[r2SCAN+U] TaU3Tl2O12 (space group P-1, no. 2): volume = 18.8 Å^3/atom
[DFT-r2SCAN] ZrAs8O18 (space group C2/c, no. 15): formation energy from the elements = -1.55 eV per atom